Task: estimate the LDA on r2SCAN+rVV10 geometries result for a free-standing (010) film of 4 cation layers cut from polar orthorhombic (Pca21) ZrO2 (polar axis c, with 2 × (O replaced by 2 F) on each face per 27 Å² cell) (remark: not checked against measurements).
Answer: parent-crystal ΔE vs. bulk monoclinic (P21/c) 40.1 meV per cation

Q: What does PBEsol on HSE06 geometries give for a nitrogen vacancy (V_N) in c-BN (charge 0, spin 1/2, about D2d symmetry, nucleus: N with 4 B at 1.56 Å, 2.9 Å from the atom with the most spin, mean of 2 alike)?
A: The ¹⁴N Fermi contact hyperfine constant is 0.59 MHz, the nitrogen-14 anisotropic hyperfine parameter (A∥ − a)/2 is 0.15 MHz, the e²Qq/h (¹⁴N) is -0.10 MHz and the spin-up minus spin-down electron count in the atom's Voronoi cell is 0.001 electrons.

Q: What does HSE give for polar orthorhombic (Pca21) Hf0.5Zr0.5O2 with S on 6.25% of the anion sites (stress-free, one quasi-random Hf16Zr16O60S4 cell, single domain, axis 1 the long one and 3 along the polarization as counted from fluorite) (remark: not checked against measurements)?
A: The piezoelectric tensor component d33 is -3.1 pm/V, the piezoelectric tensor component d31 is -2.1 pm/V, the piezoelectric tensor component d32 is -2.3 pm/V, the piezoelectric tensor component d15 is -1.8 pm/V, the piezoelectric tensor component d24 is 12.4 pm/V and the effective d33,f of a film clamped by its substrate, along c is -4.62 pm/V.

Task: estimate the rev-vdW-DF2 result for SiHBr3 on Si-terminated TaSi2(10-12) (remark: this method missed its lab check).
Answer: surface binding energy of the adsorbate, E_b (negative if bound) -0.50 eV and formation energy (gas-phase references: HBr, SiH4, H2) -2.79 eV

Task: estimate the HSE06-D3(BJ)//r2SCAN+rVV10 result for the reaction BCl3(g) + H* → BCl2* + HCl(g) (exchange with a surface group; the two bonds swap partners) at a surface Si atom on H-Si(111) surface (1.15 nm² cell) (remark: its k-points omit Γ, so the gap may be too wide).
Answer: theoretical thin-slab band gap including surface states before the reaction 1.68 eV, energy of the slab's highest occupied state with respect to vacuum prior to reaction -5.24 eV, lowest unoccupied eigenvalue of the slab prior to the step (E_vac = 0) -3.56 eV, theoretical transition-state bandgap of the thin slab with surface states included 1.68 eV, theoretical HOMO–LUMO gap of the thin slab after reaction (including surface states, any gaseous by-product removed) 1.68 eV and highest occupied level of the slab relative to the vacuum level after the reaction and removal of any gaseous product -5.36 eV

Task: estimate the r2SCAN+rVV10 result for a capacitor at V = 0 (film: wurtzite Al0.67Sc0.33N (0001), both electrodes: TiC (111) with C termination) (8 cation planes thick, ordered alloy with zigzag chains of the rarer cation, rock-salt TiC strained to fit the film, single domain, at the interface that the polarization points away from) (remark: not checked against measurements; the electrode is strained by up to 7.1%; an electrode reconstructed; an interface reacted).
Answer: areal density of contacts between scandium in the film and titanium in the electrode 10.9 per nm², shortest Sc(film)–Ti(electrode) distance 2.99 angstrom and average Sc–Ti contact length (Sc in the film, Ti in the electrode) 3.33 angstrom

Task: estimate the optB88-vdW//rev-vdW-DF2 result for the cyclo[C(CH2)CCCCHCH] surface species on ruthenium (10-15) (remark: the same calculation in rev-vdW-DF2 missed its lab check).
Answer: formation energy referenced to gas-phase CH4 and H2 6.67 eV

Task: estimate the r²SCAN result for an O atom (bonded to 2 Ga and 1 Zn; 3.68 Å from the defect) at an O vacancy (charge 0; the missing O was bonded to 1 In and 2 Zn; nearest metals Zn at 1.4 Å, In at 1.7 Å, Zn at 1.8 Å, In at 3.2 Å and Zn at 3.5 Å) in amorphous InGaZnO4 (cooled at 270 K/ps) (remark: such values missed their lab check; a learned potential made the glass; the structure isn't a minimum in HSE06).
Answer: NQCC C_Q for ¹⁷O 4.79 MHz and quadrupolar asymmetry 0.54

Q: What does optB88-vdW//r2SCAN+rVV10 give for the reaction C5H13O2Si* + H2O → C5H14O3Si + H* at a full inhibitor layer of trimethoxy(propyl)silane (bound by Si(nPr)(OMe)3 → SiC5H13O2* + CH2O* + ½ H2; 2.0 per nm²) on bare W(110) (1.48 nm² cell) (remark: r2SCAN+rVV10 missed its lab check on layers' densities and losses; other bonds change too; the reference surface relaxed to a lower form)?
A: The reaction energy from the separated reactants to the adsorbed products is -0.41 eV, the reaction energy including product desorption, relative to the separated reactants is 0.28 eV and the desorption energy of the gaseous by-product is 0.69 eV.

Q: What does LAK on r2SCAN geometries give for an O atom (bonded to 3 In and 1 Ga; 2.75 Å from the defect) at an O vacancy (charge 0; the missing O was bonded to 2 In and 1 Ga; nearest metals Ga at 1.6 Å, In at 2.2 Å, In at 2.6 Å, Ga at 3.0 Å and In at 3.6 Å) in amorphous oxide of In and Ga in the atomic ratio 3:1 (remark: such values missed their lab check; a learned potential made the glass; the sign means little, as η is near 1)?
A: The NQCC C_Q for ¹⁷O is -2.40 MHz.

Q: What does transition-state theory on optB88-vdW//r2SCAN+rVV10 give for the reaction C3H9Si* + H2 → C3H10Si + H* at a full inhibitor layer of (dimethylamino)trimethylsilane (bound by SiMe3(NMe2) + H* → SiC3H9* + C2H7N; 3.9 per nm²) on OH-terminated amorphous Ta2O5 (4.7 OH nm⁻²) (1.27 nm² cell, gas at 10 Pa) (remark: r2SCAN+rVV10 missed its lab check on layers' densities and losses; one patch of a glass that a learned potential made; the slab has a lower form; with estimated vibrations)?
A: The log10 of the rate constant from the adsorbed state in s⁻¹ at 250 °C is -13.6.

Task: estimate the optB88-vdW//r2SCAN+rVV10 result for the reaction O-H* + Mo(NtBu)2(NMe2)2 → O-Mo(NtBu)2(NMe2)* + HNMe2 (Mo(NtBu)2(NMe2)2 = bis(tert-butylimido)bis(dimethylamido)molybdenum) at a full inhibitor layer of bis(dimethylamino)dimethylsilane (bound by SiMe2(NMe2)2 + H* → SiC4H12N* + C2H7N; 2.1 per nm²) on OH-terminated amorphous SiO2 (4.1 OH nm⁻²) (1.45 nm² cell) (remark: not checked against measurements; one patch of a glass that a learned potential made; the slab has a lower form).
Answer: reaction energy from the separated reactants to the adsorbed products -0.58 eV and reaction energy including product desorption, relative to the separated reactants 0.04 eV

Q: What does ωB97M-V/C-PCM//B3LYP-D4 give for the aqueous cleavage of the Si-N bond of Si(NH2)F2-NH2 (a cluster model of silicon nitride) by acid hydrolysis with H3O⁺ (3 further explicit waters, etchant at 1 mol/L, associative path) (remark: this method missed its lab check)?
A: The TS4 Gibbs free energy w.r.t. reactants at infinite separation (Si–O bond making, 25 °C) is -51.1 kJ mol⁻¹, the relative Gibbs energy of intermediate 5 (adduct, 25 °C, separated reactants = 0) is -79.7 kJ mol⁻¹, the Gibbs energy of the fifth transition state relative to the separated reactants (Si-N breaks and H transfer, 25 °C) is -12.3 kJ/mol and the free energy of the product complex with respect to the isolated reactants at 25 °C is -123.2 kJ mol⁻¹.

Q: What does B2GP-PLYP-D3(BJ)//ωB97X-D3(BJ) give for the gas-phase dissociative electron attachment e⁻ + AlMe(O2CH) → AlMe + O2CH⁻ (remark: not checked against measurements)?
A: The thermodynamic threshold (T = 0 K) is 0.75 eV.

Task: estimate the PBE0-D3(BJ) on r2SCAN+rVV10 geometries result for one Ar atom in HfO2 in the amorphous state (at one cell's bottleneck, in a ring of 5 Hf and 5 O atoms, centred 1.35 Å from the nearest atom of the undisturbed glass, closest contact Ar to O 2.39 Å) (remark: not checked against measurements; a learned potential made the glass; bonds of the glass change; a lower path may be missing).
Answer: permeation barrier (highest point on the lowest-barrier path through the glass, relative to the free gas) 6.90 eV and diffusion activation energy E_D (maximum along the most favourable pathway through the glass, measured from the most stable site) 5.21 eV

Task: estimate the HSE06 on r2SCAN+rVV10 geometries result for a 3-layer stack of WSe2 in AbA BcB CbC stacking (sites lettered from the bottom, anions in capitals) (remark: not checked against measurements).
Answer: layer 2 contribution to the CBM (layers counted from the bottom) 46 % and layer 3 contribution to the CBM (layers counted from the bottom) 27 %

Q: What does harmonic transition-state theory on optB88-vdW//rev-vdW-DF2 give for the conversion of Al(N(CH3)2)3 and TaF5 into Al(N(CH3)2)3F and TaF4 (all adsorbed) on the aluminum-terminated (110) face of Al3Ta (remark: the same calculation in rev-vdW-DF2 missed its lab check on barriers; the barrier may be too low, as DFT didn't follow the whole path)?
A: The log10 of the site-normalized forward rate constant in s⁻¹ at unit coverages, 200 °C is 5.3, the log10 of the site-normalized forward rate constant in s⁻¹ at unit coverages, 300 °C is 6.7, the log10 of the site-normalized forward rate constant in s⁻¹ at unit coverages, 400 °C is 7.7 and the log10 of the reverse reaction rate per site in s⁻¹ at unit coverages and 300 °C is 6.5.

Q: What does LAK on r2SCAN geometries give for an In atom (bonded to 6 O; 3.71 Å from the defect) at an O vacancy holding one H (charge +1; as H on metal; the missing O was bonded to 2 In and 1 Ga; nearest metals Ga at 1.7 Å, In at 2.2 Å, In at 2.3 Å, Zn at 2.7 Å and Zn at 3.5 Å) in a-In–Ga–Zn–O with cation ratio In:Ga:Zn = 4:2:3 (remark: such values missed their lab check, which had only other elements; a learned potential made the glass)?
A: The C_Q(¹¹⁵In) is -158 MHz.

Task: estimate the r2SCAN+rVV10 result for Pca2₁ HfO2 with 6.25% Er on cation sites, compensated by vacancies on 1.56% of O sites ((111) film at 0% biaxial strain, one quasi-random Hf30Er2O63 cell).
Answer: average Born effective charge of Er 3.91 e, average Born effective charge of Hf 5.17 e and average Born effective charge of O -2.59 e

Task: estimate the scalar-relativistic Hartree-Fock result for an isolated pair of neutral Cl and Se atoms (lowest electronic state found, relative to the separate atoms) (remark: not checked against measurements).
Answer: interaction energy at a separation of 0.5 Å 1145.1 eV, interaction energy at a separation of 0.6 Å 630.3 eV, interaction energy at a separation of 0.7 Å 377.2 eV, interaction energy at a separation of 0.8 Å 242.3 eV, interaction energy at a separation of 0.9 Å 161.4 eV and interaction energy at a separation of 1 Å 107.9 eV

Q: What does r2SCAN-D4//ωB97X-D3(BJ) give for the gas-phase dissociative electron attachment e⁻ + HfF(NMe2)3 → Hf(NMe2)3 + F⁻ (remark: not checked against measurements)?
A: The thermodynamic threshold (T = 0 K) is 3.76 eV.

Q: What does r²SCAN give for polar orthorhombic (Pca21) Hf0.5Zr0.5O2 with Mg on 3.12% of the cation sites and compensating vacancies on 1.56% of the O sites ((001) film at +2% biaxial strain, one quasi-random Zr16Hf15MgO63 cell, uniform polarization reversal through the tetragonal structure) (remark: not checked against measurements; the tetragonal structure is no minimum here, so the path may pass by others)?
A: The energy of the switched state referenced to the as-built state, dopants staying on the same sites is 10.1 meV per formula unit and the half the switched polarization along c is 39.8 μC/cm².

Task: estimate the ωB97M-V//ωB97X-D3(BJ) result for the gas-phase dissociative ionization e⁻ + CH2=CF → CF⁺ + CH2 + 2 e⁻ (parent molecule: 1-fluorovinyl radical) (remark: not checked against measurements).
Answer: thermodynamic threshold (T = 0 K) 14.42 eV

Task: estimate the r2SCAN ΔSCF on r2SCAN+rVV10 geometries result for a surface N atom (bonded to 2 H and Al, and to Hf of the adsorbate; donating 2 H bonds to N; 0.1 Å below the adsorbate-free surface's top heavy atom; one of 3 alike) beside intact adsorbed HfCl4 on NH2/NH3-terminated AlN(0001) (3:1, one adsorbate on each top Al atom) (coverage 1.00 per nm²) (remark: its lab check passed, but had no case like this; the slab has an unscreened polarization field).
Answer: final-state component of the N 1s CLS (referenced to the substrate line) 0.77 eV

Task: estimate the B2GP-PLYP-D3(BJ)//ωB97X-D3(BJ) result for the gas-phase dissociative electron attachment e⁻ + ZnEt(OiPr) → Zn(OiPr) + C2H5⁻ (remark: not checked against measurements).
Answer: thermodynamic threshold (T = 0 K) 3.23 eV

Q: What does ωB97M-V/SMD//B3LYP-D4 with 12 explicit outer waters plus a DLPNO-CCSD(T) correction found without them give for the aqueous equilibrium [WO2F(OH)2(H2O)]⁻ ⇌ [WO3F(OH)]²⁻ + H2O + H⁺ (remark: the same calculation in ωB97M-V/SMD missed its lab check; the method's mean absolute error on like measurements is 1.9 log units)?
A: The pKa value at 25 °C is 9.4.

Q: What does B2GP-PLYP-D3(BJ)//ωB97X-D3(BJ) give for the gas-phase dissociation BMe2(OMe) → BMe2 + OCH3 (remark: not checked against measurements)?
A: The bond strength (BDE, 0 K) is 5.81 eV.

Q: What does LAK on r2SCAN geometries give for an O atom (bonded to 1 In, 1 Ga and 2 Zn; 2.84 Å from the defect) at an O vacancy holding one H (charge +1; as H on metal; the missing O was bonded to 1 In, 1 Ga and 2 Zn; nearest metals Zn at 1.9 Å, In at 2.0 Å, Ga at 2.9 Å, Zn at 3.5 Å and Zn at 3.6 Å) in a-In–Ga–Zn–O with cation ratio In:Ga:Zn = 5:1:6 (remark: such values missed their lab check; a learned potential made the glass; includes a lasting rearrangement of the glass)?
A: The NQCC C_Q for ¹⁷O is 1.52 MHz.

Q: What does rev-vdW-DF2 give for the SiC(CH3)(NCH3)2 adsorbate on Ir(111)?
A: The shortest adsorbate-to-substrate N–Ir bond distance is 2.13 angstrom, the shortest adsorbate-to-substrate Si–Ir bond distance is 2.25 angstrom, the intramolecular C–N bond length of the adsorbed species is 1.47 angstrom, the C-C bond length of the adsorbed species is 1.51 angstrom and the intramolecular C–Si bond length of the adsorbed species is 1.98 angstrom.

Task: estimate the DD-PBE0 result for one N atom replacing one O atom in amorphous In-Ga-Zn oxide (In:Ga:Zn atomic ratio 2:1:3) (mean over sites) (remark: a learned potential made the glass; not checked against measurements, and a related check on crystals missed; the sites that gave a value needn't be typical).
Answer: energy of the oxygen vacancy filling reaction with half a molecule of N2 (defect charge 0 unfilled and -1 filled, Fermi level at the conduction band minimum, negative if favoured) 0.48 eV and energy of the oxygen vacancy filling reaction with half a molecule of N2 (defect charge +2 unfilled and -1 filled, Fermi level at the conduction band minimum, negative if favoured) 0.06 eV

Task: estimate the rev-vdW-DF2 result for the reaction cyclo[C(O)CH2CHCHCHCHCHCH]* → cyclo[C(O)CHCHCHCHCHCHCH]* + H* on Cu(111).
Answer: TS C···H distance (bond cleavage) 1.63 angstrom, magnitude of the imaginary frequency at the transition state in the rigid-slab approximation 788 cm^-1, net atomic Bader charges summed over the adsorbate in the transition state -0.87 e and change in forward activation energy on including zero-point energy -0.19 eV

Q: What does r2SCAN+rVV10 give for an F atom (bonded to Ge of the surface; one of 3 alike) of reacted ClF3 (split into Cl (on Ge) and 3 × F (on Ge)) on bare Ge(100) p(2×2) surface with tilted dimers (coverage 0.78 per nm²) (remark: other products may be lower)?
A: The r(F_ads–Ge_surf) is 1.75 angstrom and the z coordinate relative to the highest non-hydrogen atom of the slab without adsorbate is 1.2 angstrom.